With DFT (r2SCAN), we obtain for a Zn atom (bonded to 4 O; 3.07 Å from the defect) at an O vacancy holding one H (charge +1; as H on metal; the missing O was bonded to 1 Ga and 3 Zn; nearest metals Ga at 1.8 Å, Zn at 2.0 Å, Zn at 2.3 Å, Zn at 3.1 Å and Ga at 3.4 Å) in amorphous Ga-Zn-O with Ga:Zn = 1:2 (remark: not checked against measurements; a learned potential made the glass; includes a lasting rearrangement of the glass; without the cell's charged background, about 0.2 eV higher per unit of positive charge; with the core hole its sign may differ) an initial-state Zn 1s binding-energy shift (relative to its element's mean in the defect-free film) of 0.28 eV and an initial-state Zn 1s binding-energy shift (relative to the same atom without the defect) of 0.24 eV.

With DFT (r2SCAN), we obtain for a Zn atom (bonded to 4 O; 3.19 Å from the defect) at an O vacancy (charge +2; the missing O was bonded to 1 In, 1 Ga and 2 Zn; nearest metals Ga at 2.1 Å, Zn at 2.4 Å, In at 2.6 Å, Zn at 2.8 Å and In at 3.1 Å) in amorphous indium gallium zinc oxide with an atomic ratio of In:Ga:Zn = 2:1:2 (remark: not checked against measurements; a learned potential made the glass; includes a lasting rearrangement of the glass; without the cell's charged background, about 0.2 eV higher per unit of positive charge; with the core hole its sign may differ) an initial-state Zn 1s binding-energy shift (relative to its element's mean in the defect-free film) of 0.41 eV and an initial-state Zn 1s binding-energy shift (relative to the same atom without the defect) of 0.08 eV.